Calculations on an O atom (bonded to 1 In, 1 Ga and 2 Zn; 2.97 Å from the defect) at an O vacancy (charge 0; the missing O was bonded to 1 In and 2 Zn; nearest metals Zn at 1.9 Å, In at 1.9 Å, Zn at 2.3 Å, Ga at 2.8 Å and Ga at 3.0 Å) in amorphous InGaZnO₄ with LAK on r2SCAN geometries (remark: such values missed their lab check; a learned potential made the glass) yield a nuclear quadrupole coupling constant C_Q of ¹⁷O of -2.73 MHz.
With r²SCAN, we obtain for an O atom (bonded to 3 Ga at 1.88 to 2.06 Å) in amorphous Ga2O3 (defect-free, quenched sample 1) (remark: such values missed their lab check; a learned potential made the glass) a nuclear quadrupole coupling constant C_Q of ¹⁷O of 5.11 MHz and an electric-field-gradient (EFG) asymmetry η of 0.81.
With LAK on r2SCAN geometries, we obtain for an O atom (bonded to 2 Ga and 2 Zn at 1.89 to 2.25 Å) in amorphous gallium zinc oxide with an atomic Ga:Zn ratio of 1:2 (pristine structure from quench run 2) (remark: such values missed their lab check; a learned potential made the glass; the sign means little, as η is near 1) a nuclear quadrupole coupling constant C_Q of ¹⁷O of -3.21 MHz.
Calculations on an O atom (bonded to 4 Zn; to 1 Ga and 3 Zn without the defect; 2.65 Å from the defect) at an O vacancy (charge +2; the missing O was bonded to 1 Ga and 3 Zn; nearest metals Zn at 2.0 Å, Zn at 2.5 Å, Zn at 2.7 Å, Ga at 2.8 Å and Ga at 3.1 Å) in a-In–Ga–Zn–O with cation ratio In:Ga:Zn = 1:3:6 with r²SCAN (remark: such values missed their lab check; a learned potential made the glass; includes a lasting rearrangement of the glass) yield a nuclear quadrupole coupling constant C_Q of ¹⁷O of -2.66 MHz and an electric-field-gradient (EFG) asymmetry η of 0.45.
Calculations on an O atom (bonded to 4 In at 2.09 to 2.26 Å) in amorphous In-Ga-Zn oxide (In:Ga:Zn = 4:1:1) (defect-free, quenched sample 3) with r2SCAN with semicore states (remark: such values missed their lab check; a learned potential made the glass) yield a nuclear quadrupole coupling constant C_Q of ¹⁷O of 2.33 MHz.
Calculations on an O atom (bonded to 3 In and 1 Ga; to 2 In and 1 Ga without the defect; 3.61 Å from the defect) at interstitial H (charge -1; as H on metal; nearest metals In at 1.7 Å, Ga at 2.3 Å, In at 3.0 Å, Ga at 3.2 Å and Ga at 3.2 Å) in amorphous indium gallium oxide with an atomic In:Ga ratio of 3:1 with LAK on r2SCAN geometries (remark: such values missed their lab check; a learned potential made the glass; the structure isn't a minimum in HSE06; usually not the lowest form at this charge; includes a lasting rearrangement of the glass) yield a nuclear quadrupole coupling constant C_Q of ¹⁷O of -2.89 MHz.
With r2SCAN with semicore states, we obtain for an O atom (bonded to 3 In and 1 Ga at 2.09 to 2.29 Å) in a-In–Ga–Zn–O with cation ratio In:Ga:Zn = 2:2:1 (pristine structure from quench run 5) (remark: such values missed their lab check; a learned potential made the glass) a nuclear quadrupole coupling constant C_Q of ¹⁷O of -2.12 MHz.
With r²SCAN, we obtain for an O atom (of a hydroxyl; neighbours Zn at 2.01 Å (which has 4 O), Zn at 2.08 Å (5 O), In at 2.36 Å (6 O); H at 0.970 Å; 0.97 Å from the defect) at interstitial H (charge +1; as a hydroxyl; nearest metals Zn at 2.4 Å, Zn at 2.6 Å, Zn at 2.9 Å, In at 2.9 Å and In at 3.4 Å) in a-In–Ga–Zn–O with cation ratio In:Ga:Zn = 1:1:2 (remark: such values missed their lab check; a learned potential made the glass) a nuclear quadrupole coupling constant C_Q of ¹⁷O of -6.76 MHz and an electric-field-gradient (EFG) asymmetry η of 0.22.
With r2SCAN with semicore states, we obtain for an O atom (bonded to 2 Ga and 1 Zn at 1.84 to 2.05 Å) in amorphous In-Ga-Zn oxide (In:Ga:Zn = 1:2:1) (defect-free, quenched sample 4) (remark: such values missed their lab check; a learned potential made the glass) a nuclear quadrupole coupling constant C_Q of ¹⁷O of 5.10 MHz.